{"compound": "Sn4PbS5", "space_group": "#139", "method": "PET-MAD-S 1.6 (machine-learned potential)", "E_f [eV/atom]": -0.48}
{"compound": "SnGe2Te3", "space_group": "#156", "method": "DFT-PBE", "E_f [eV/atom]": -0.15}
{"compound": "ordered In1.5Al0.5O3", "space_group": "#8", "method": "MACE-MPA-0+D3(BJ) (machine-learned potential)", "E_f [eV/atom]": -2.05}
{"compound": "Nb3Al4C6", "space_group": "#166", "method": "PET-OMat-S (machine-learned potential)", "E_f [eV/atom]": -0.27}
{"compound": "YGaN2", "space_group": "#156", "method": "DFT-r2SCAN", "E_f [eV/atom]": -0.98}
{"compound": "In3Mg3Si2", "space_group": "#6", "method": "DFT-PBE", "E_f [eV/atom]": 0.08}
{"compound": "Cd3S2Se", "space_group": "#156", "method": "DFT-PBE", "E_f [eV/atom]": -0.66}
{"compound": "ZrTiN2", "space_group": "P4/mmm", "method": "LAK", "remark": "doubtful: it includes the strain energy of another functional's geometry", "E_f [eV/atom]": -1.74}
{"compound": "PtHfS2Se2", "space_group": "#10", "method": "DFT (LDA)", "remark": "doubtful: it includes the strain energy of another functional's geometry", "E_f [eV/atom]": -0.97}
{"compound": "Bi2Ag3SbS6", "space_group": "#164", "method": "DFT-PBE", "E_f [eV/atom]": -0.20}
{"compound": "In2SrBaO5", "space_group": "#9", "method": "DFT-r2SCAN", "E_f [eV/atom]": -2.34}
{"compound": "InCdAg2", "space_group": "#25", "method": "SevenNet-l3i5 (machine-learned potential)", "E_f [eV/atom]": -0.04}